Calculated properties

rev-vdW-DF2 run on adsorbed CH₃CH₂CH₃ on Si-terminated Mo₅Si₃(110) finished: change in zero-point vibrational energy (ZPVE) upon adsorption = 0.01 eV, net Bader charge of the adsorbate = -0.05 e, adsorption-induced work function change at a coverage of one adsorbate per 1.01 nm² = -0.08 eV, wavenumber of the stiffest harmonic adsorbate mode = 2997 cm^-1
rev-vdW-DF2 run on CO₂ adsorbate on the Si termination of hexagonal MoSi₂(101̄1) finished: change in zero-point vibrational energy (ZPVE) upon adsorption = 0.02 eV, net Bader charge of the adsorbate = -1.57 e, adsorption-induced work function change at a coverage of one adsorbate per 1.07 nm² = 0.22 eV, wavenumber of the stiffest harmonic adsorbate mode = 1275 cm^-1
rev-vdW-DF2 run on POF₃ adsorbate on Rh(211) (remark: some starts fell apart, so it may be short-lived) finished: change in zero-point vibrational energy (ZPVE) upon adsorption = -0.03 eV, net Bader charge of the adsorbate = -0.66 e, adsorption-induced work function change at a coverage of one adsorbate per 1.07 nm² = 0.65 eV, wavenumber of the stiffest harmonic adsorbate mode = 829 cm^-1
rev-vdW-DF2 run on RuCl₃ adsorbate on Ru(0001) (remark: some starts fell apart, so it may be short-lived) finished: change in zero-point vibrational energy (ZPVE) upon adsorption = 0.02 eV, net Bader charge of the adsorbate = -0.93 e, adsorption-induced work function change at a coverage of one adsorbate per 1.02 nm² = -0.15 eV, wavenumber of the stiffest harmonic adsorbate mode = 270 cm^-1
rev-vdW-DF2 run on CH₃CH(CH₃)CH₃/β-Mo₂N(001) (mixed Mo/N termination) finished: change in zero-point vibrational energy (ZPVE) upon adsorption = -0.02 eV, net Bader charge of the adsorbate = -0.05 e, adsorption-induced work function change at a coverage of one adsorbate per 1.08 nm² = -0.47 eV, wavenumber of the stiffest harmonic adsorbate mode = 3006 cm^-1
rev-vdW-DF2 run on HI adsorbed on Ni/Si-terminated NiSi(111) (remark: some starts fell apart, so it may be short-lived) finished: change in zero-point vibrational energy (ZPVE) upon adsorption = 0.03 eV, net Bader charge of the adsorbate = 0.04 e, adsorption-induced work function change at a coverage of one adsorbate per 1.16 nm² = -0.35 eV, wavenumber of the stiffest harmonic adsorbate mode = 2087 cm^-1
rev-vdW-DF2 run on C(CCH₂)CHCHCHCH ring adsorbed on Al/Ir-terminated IrAl(110) finished: change in zero-point vibrational energy (ZPVE) upon adsorption = 0.05 eV, net Bader charge of the adsorbate = -0.97 e, adsorption-induced work function change at a coverage of one adsorbate per 1.02 nm² = -0.83 eV, wavenumber of the stiffest harmonic adsorbate mode = 3108 cm^-1
rev-vdW-DF2 run on SiF₃CH₃ adsorbate on Mo(110) finished: change in zero-point vibrational energy (ZPVE) upon adsorption = 0 eV, net Bader charge of the adsorbate = -0.11 e, adsorption-induced work function change at a coverage of one adsorbate per 1.12 nm² = -0.42 eV, wavenumber of the stiffest harmonic adsorbate mode = 3036 cm^-1
rev-vdW-DF2 run on SiH₃F adsorbate on W(110) finished: change in zero-point vibrational energy (ZPVE) upon adsorption = -0.04 eV, net Bader charge of the adsorbate = -0.71 e, adsorption-induced work function change at a coverage of one adsorbate per 1.14 nm² = 0.15 eV, wavenumber of the stiffest harmonic adsorbate mode = 1626 cm^-1
rev-vdW-DF2 run on CH₂CH₂CH₂CH₂CH₂CH₂ ring adsorbed on Co(0001) finished: change in zero-point vibrational energy (ZPVE) upon adsorption = -0.06 eV, net Bader charge of the adsorbate = -0.02 e, adsorption-induced work function change at a coverage of one adsorbate per 0.85 nm² = -0.78 eV, wavenumber of the stiffest harmonic adsorbate mode = 2960 cm^-1
rev-vdW-DF2 run on Ir(CH₂CHCH₂)₃ adsorbate on Ir(211) finished: change in zero-point vibrational energy (ZPVE) upon adsorption = -0.1 eV, net Bader charge of the adsorbate = -0.21 e, adsorption-induced work function change at a coverage of one adsorbate per 1.82 nm² = -0.89 eV, wavenumber of the stiffest harmonic adsorbate mode = 3095 cm^-1
rev-vdW-DF2 run on HI on Ni-terminated δ-Ni₂Si(100), axes b < a < c finished: change in zero-point vibrational energy (ZPVE) upon adsorption = 0.03 eV, net Bader charge of the adsorbate = 0.11 e, adsorption-induced work function change at a coverage of one adsorbate per 1.05 nm² = -0.59 eV, wavenumber of the stiffest harmonic adsorbate mode = 2070 cm^-1
rev-vdW-DF2 run on CH3 adsorbed on Si-terminated C49-TiSi2(021) (axes a < c < b) finished: change in zero-point vibrational energy (ZPVE) upon adsorption = 0.15 eV, net Bader charge of the adsorbate = -0.67 e, adsorption-induced work function change at a coverage of one adsorbate per 1.36 nm² = -0.25 eV, wavenumber of the stiffest harmonic adsorbate mode = 3028 cm^-1
rev-vdW-DF2 run on CH₃OH adsorbate on Ru/Si-terminated RuSi(110) in the CsCl structure finished: change in zero-point vibrational energy (ZPVE) upon adsorption = 0.05 eV, net Bader charge of the adsorbate = 0.03 e, adsorption-induced work function change at a coverage of one adsorbate per 0.97 nm² = -0.79 eV, wavenumber of the stiffest harmonic adsorbate mode = 3545 cm^-1
rev-vdW-DF2 run on Al(dmap)Cl2 adsorbed on Al-terminated θ-CuAl2(001), dmap: 1-dimethylamino-2-propoxide finished: change in zero-point vibrational energy (ZPVE) upon adsorption = 0.01 eV, net Bader charge of the adsorbate = -0.94 e, adsorption-induced work function change at a coverage of one adsorbate per 1.83 nm² = -0.66 eV, wavenumber of the stiffest harmonic adsorbate mode = 3065 cm^-1
rev-vdW-DF2 run on adsorbed SiFI₃ on Si-terminated NiSi₂(111) finished: change in zero-point vibrational energy (ZPVE) upon adsorption = 0.01 eV, net Bader charge of the adsorbate = -0.01 e, adsorption-induced work function change at a coverage of one adsorbate per 1.15 nm² = 0.12 eV, wavenumber of the stiffest harmonic adsorbate mode = 857 cm^-1
rev-vdW-DF2 run on adsorbed NbF₃ on Si-terminated NbSi₂(101̄2) (remark: the surface itself rearranges; some starts fell apart, so it may be short-lived) finished: change in zero-point vibrational energy (ZPVE) upon adsorption = 0.04 eV, net Bader charge of the adsorbate = -0.30 e, adsorption-induced work function change at a coverage of one adsorbate per 1.53 nm² = 0.33 eV, wavenumber of the stiffest harmonic adsorbate mode = 608 cm^-1
rev-vdW-DF2 run on SiCl₃F adsorbed at the (011) face of PtSi with Si termination (axis convention b < a < c) finished: change in zero-point vibrational energy (ZPVE) upon adsorption = 0.02 eV, net Bader charge of the adsorbate = -0.04 e, adsorption-induced work function change at a coverage of one adsorbate per 1.58 nm² = 0.04 eV, wavenumber of the stiffest harmonic adsorbate mode = 897 cm^-1
rev-vdW-DF2 run on adsorbed TaBr₄ on Si-terminated TaSi₂(101̄2) finished: change in zero-point vibrational energy (ZPVE) upon adsorption = 0.01 eV, net Bader charge of the adsorbate = -0.95 e, adsorption-induced work function change at a coverage of one adsorbate per 1.53 nm² = 0.12 eV, wavenumber of the stiffest harmonic adsorbate mode = 168 cm^-1
rev-vdW-DF2 run on HF adsorbed on Si-terminated CoSi2(111) finished: change in zero-point vibrational energy (ZPVE) upon adsorption = 0.03 eV, net Bader charge of the adsorbate = -0.09 e, adsorption-induced work function change at a coverage of one adsorbate per 1.12 nm² = 0.58 eV, wavenumber of the stiffest harmonic adsorbate mode = 3518 cm^-1
rev-vdW-DF2 run on SiH₃I adsorbate on Cu(111) finished: change in zero-point vibrational energy (ZPVE) upon adsorption = -0.06 eV, net Bader charge of the adsorbate = -0.12 e, adsorption-induced work function change at a coverage of one adsorbate per 0.9 nm² = -0.36 eV, wavenumber of the stiffest harmonic adsorbate mode = 2136 cm^-1
rev-vdW-DF2 run on Al(CH₃CH(CH₂)CH₃)2Cl(ads) on aluminum/rhodium-terminated RhAl(110) (remark: an adsorbate has partly split) finished: change in zero-point vibrational energy (ZPVE) upon adsorption = -0.09 eV, net Bader charge of the adsorbate = -0.07 e, adsorption-induced work function change at a coverage of one adsorbate per 1.77 nm² = -0.31 eV, wavenumber of the stiffest harmonic adsorbate mode = 3006 cm^-1
rev-vdW-DF2 run on CH₃CH(CH₃)NCCH₂ adsorbate on the Al/Ni-terminated NiAl(110) facet finished: change in zero-point vibrational energy (ZPVE) upon adsorption = 0.04 eV, net Bader charge of the adsorbate = -1.31 e, adsorption-induced work function change at a coverage of one adsorbate per 0.94 nm² = -0.72 eV, wavenumber of the stiffest harmonic adsorbate mode = 3104 cm^-1
rev-vdW-DF2 run on CH3C(CH2)CH3 adsorbed on Al/Sc-terminated Al3Sc(111) finished: change in zero-point vibrational energy (ZPVE) upon adsorption = 0.02 eV, net Bader charge of the adsorbate = -0.08 e, adsorption-induced work function change at a coverage of one adsorbate per 1.16 nm² = -0.51 eV, wavenumber of the stiffest harmonic adsorbate mode = 3112 cm^-1
rev-vdW-DF2 run on adsorbed TiF₃ on Al-terminated Al₃Ti(110) finished: change in zero-point vibrational energy (ZPVE) upon adsorption = 0.03 eV, net Bader charge of the adsorbate = -1.41 e, adsorption-induced work function change at a coverage of one adsorbate per 1.4 nm² = 0.11 eV, wavenumber of the stiffest harmonic adsorbate mode = 473 cm^-1
rev-vdW-DF2 run on CH₃I adsorbate on the Si/Ti-terminated Ti₅Si₃(0001) facet (remark: the program warned about an electronic state; some starts fell apart, so it may be short-lived) finished: change in zero-point vibrational energy (ZPVE) upon adsorption = -0.01 eV, net Bader charge of the adsorbate = -0.28 e, adsorption-induced work function change at a coverage of one adsorbate per 1.44 nm² = -0.42 eV, wavenumber of the stiffest harmonic adsorbate mode = 3114 cm^-1
rev-vdW-DF2 run on Al(CH₃CH(CH₂)CH₃)I2(ads) on Al₃Ta(110) with outermost Al layer finished: change in zero-point vibrational energy (ZPVE) upon adsorption = -0.01 eV, net Bader charge of the adsorbate = -0.87 e, adsorption-induced work function change at a coverage of one adsorbate per 1.4 nm² = 0.28 eV, wavenumber of the stiffest harmonic adsorbate mode = 2988 cm^-1
rev-vdW-DF2 run on I* on Al-terminated RuAl(100) (* = surface-bound atom) finished: change in zero-point vibrational energy (ZPVE) upon adsorption = 0.01 eV, net Bader charge of the adsorbate = -0.78 e, adsorption-induced work function change at a coverage of one adsorbate per 1.07 nm² = 0.87 eV, wavenumber of the stiffest harmonic adsorbate mode = 114 cm^-1
rev-vdW-DF2 run on Si(CH₃)₃(OC(CH₃)(CHC(CH₃)(O))) on a (111)-oriented nickel surface finished: change in zero-point vibrational energy (ZPVE) upon adsorption = -0.02 eV, net Bader charge of the adsorbate = -0.57 e, adsorption-induced work function change at a coverage of one adsorbate per 1.32 nm² = -1.29 eV, wavenumber of the stiffest harmonic adsorbate mode = 3030 cm^-1
rev-vdW-DF2 run on Si-terminated HfSi(210) slab with SiH₃Cl adsorbed (bulk axes b < c < a) finished: change in zero-point vibrational energy (ZPVE) upon adsorption = 0 eV, net Bader charge of the adsorbate = -0.81 e, adsorption-induced work function change at a coverage of one adsorbate per 1.07 nm² = 0.18 eV, wavenumber of the stiffest harmonic adsorbate mode = 2153 cm^-1
rev-vdW-DF2 run on CH2NH adsorbed on Si-terminated MnP-type RhSi(011) (axes b < a < c) finished: change in zero-point vibrational energy (ZPVE) upon adsorption = 0.08 eV, net Bader charge of the adsorbate = -1.16 e, adsorption-induced work function change at a coverage of one adsorbate per 1.58 nm² = -0.32 eV, wavenumber of the stiffest harmonic adsorbate mode = 3381 cm^-1